Calculated properties

When tetragonal La2Pd4Al3Si (P-4m2, tetragonal) is calculated with HISS, the density of states within about 0.4 eV of the Fermi energy is 0.471 states/eV per atom.
When monoclinic BaIrO3 (C2/c, monoclinic) is calculated with GGA-PBEsol, the enthalpy of formation is -1.68 eV/atom.
When a neutral vacant Sc site (VSc) (next to 1 B and 5 Cl) in monoclinic Sc4BBrCl4 (C2/m, monoclinic) (30 atoms/cell) is calculated with HISS, the density of states within about 0.4 eV of the Fermi energy is 0.198 states/eV per atom.
When the (11-20) surface of Fe4PtNi3 (R3m) (5.1 Å film) is calculated with PET-OMat-S (machine-learned potential), the E_surf is 2.19 J/m^2.
When a slab cut parallel to the (110) plane of Cs2NaTiBr6 (ca. 8 Å thick, outermost bromine exchanged for iodine) is calculated with r²SCAN, the net spin moment is 0.10 μ_B/atom.
We ran r²SCAN on a Ti dopant on a Nb site (TiNb) in trigonal Mg3Nb6O11 (P-3m1, trigonal) (substituted fraction x = 1/12) and found that its energy of substitution is -0.66 eV.
We ran r²SCAN on a (001)-oriented tetragonal CaMgGe surface (P4/nmm, tetragonal) (14.6 Å thick film) and found that its IP is 2.14 eV.
When Ta9Pd25Si2 (C2) (far pair) is calculated with r2SCAN+SOC, the density of states within about 0.4 eV of the Fermi energy is 0.484 states/eV per atom.
We ran DFT-LDA on a Sn dopant on a Pb site (SnPb) in monoclinic PbBiO2F (P21/m, monoclinic) (substituted fraction x = 1/6) (remark: doubtful: it includes the strain energy of another functional's geometry) and found that its energy of substitution is -0.26 eV.
When a Sb dopant on a Sn site (SbSn) (next to 5 Se and 1 Te) in monoclinic ordered SnSe1.5Te0.5 (Pm, monoclinic) (substituted fraction x = 1/8) is calculated with MACE-MPA-0+D3(BJ) (machine-learned potential), the energy of substitution is 0.50 eV.
We ran revPBE0 on a Sb dopant on a Mg site (SbMg) in trigonal MgLaCuP2 (P3m1, trigonal) (substituted fraction x = 1/6) (remark: doubtful) and found that its total magnetic moment per cell is 0.500 μB and its highest spin moment of any atom is 0.036 μB.
We ran HSE on a neutral O vacancy in Ba2AuO2Cl (R-3m) (42-atom cell) and found that its calculated largest spacing between adjacent energy levels near the Fermi level is 2.645 eV and its calculated highest occupied to lowest unoccupied eigenvalue gap is 2.645 eV.
When hexagonal SrPdP (P-6m2, hexagonal) is calculated with r²SCAN, the calculated band gap E_g is 0.00 eV.
When a P dopant on a N site (PN) in rhombohedral MnCN2 (R-3m, rhombohedral) (substituted fraction x = 1/16) is calculated with optB88-vdW (remark: doubtful: it includes the strain energy of another functional's geometry), the energy of substitution is 2.57 eV.
When a (100)-oriented orthorhombic SrIn5 surface (Cmmm, orthorhombic) (4.7 Å thick film) is calculated with GGA-PBEsol (remark: doubtful), the density of states within about 0.2 eV of the Fermi energy is 0.602 states/eV per atom.
When a (001)-oriented orthorhombic HfZr2 surface (Cmcm, orthorhombic) (7.6 Å thick film) is calculated with GAM, the density of states within about 0.2 eV of the Fermi energy is 1.853 states/eV per atom.
When a neutral Cu-on-Si antisite (CuSi) in monoclinic Cu2SiTe3 (Cm, monoclinic) (30 atoms/cell) is calculated with r2SCAN+SOC, the density of states within about 0.4 eV of the Fermi energy is 0.321 states/eV per atom.
When a neutral vacant C site (VC) (next to 3 Nb and 3 W) in hexagonal Nb2WAlC2 (P63mc, hexagonal) (48 atoms/cell) is calculated with r²SCAN, the average nearest-neighbor outward relaxation at the defect site is -0.035 Å and the maximum atomic displacement in the host lattice is 0.101 Å.
When a neutral In-on-Al antisite (InAl) (site 1 of 3) in orthorhombic In3GaAl3P7 (Imm2, orthorhombic) (28 atoms/cell) is calculated with GW (G0W0 from r2SCAN), the calculated largest spacing between adjacent energy levels near the Fermi level is 2.168 eV and the calculated highest occupied to lowest unoccupied eigenvalue gap is 2.168 eV.
When monoclinic ScTi3Co4Ni4 (Cm, monoclinic) is calculated with SOGGA, the net spin moment is 0.19 μ_B/atom.
When monoclinic CsRb2Au3Sb2 (C2/m, monoclinic) is calculated with HSE, the median optical transition energy is 3.391 eV.
When GaMgBi2 (P4/mmm) is calculated with AM05 (remark: doubtful: it includes the strain energy of another functional's geometry), the enthalpy of mixing ΔH_mix from the Pm-3m end members GaBi3 and GaMg3 is -57.46 meV/atom.
When a neutral native Sr interstitial (Sr_i) in orthorhombic Ba3Sr2Ca (Cmmm, orthorhombic) (24 atoms/cell) is calculated with GGA-PBEsol, the density of states within about 0.4 eV of the Fermi energy is 1.430 states/eV per atom.
When orthorhombic Pd4AgHg2 (Immm, orthorhombic) is calculated with SevenNet-l3i5 (machine-learned potential), the enthalpy of formation is -0.15 eV/atom.
We ran HSE on a Ta dopant on an Y site (TaY) in trigonal Mg3Y3Ir2Zn (P31m, trigonal) (substituted fraction x = 1/9) and found that its density of states within about 0.4 eV of the Fermi energy is 0.559 states/eV per atom.
When trigonal SrAlSi2 (P-3m1, trigonal) is calculated with HSE, the density of states within about 0.4 eV of the Fermi energy is 0.135 states/eV per atom.
When a Hf dopant on a Nb site (HfNb) (next to 1 As and 5 P) in monoclinic ordered NbAs0.5P0.5 (Pc, monoclinic) (substituted fraction x = 1/16) is calculated with r²SCAN (remark: doubtful: it includes the strain energy of another functional's geometry), the energy of substitution is -0.20 eV.
We ran HSE on a (001)-oriented monoclinic BaLa2SnO6 surface (P21/c, monoclinic) (8.7 Å thick film) and found that its IP is 4.66 eV.
We ran MACE-MPA-0 (machine-learned potential) on ZrCoNiSn (F-43m) and found that its bulk modulus K is 155 GPa.
We ran TASK on Li6CoO4 (P42/nmc) and found that its highest spin moment of any atom is 2.605 μB.
We ran GGA-PBEsol on a (11-20)-oriented rhombohedral Sc3C surface (R-3m, rhombohedral) (4.9 Å thick film) and found that its density of states within about 0.2 eV of the Fermi energy is 1.401 states/eV per atom.
We ran HISS on rhombohedral RbLi2BiCl6 (R-3, rhombohedral) and found that its calculated band gap E_g is 5.16 eV.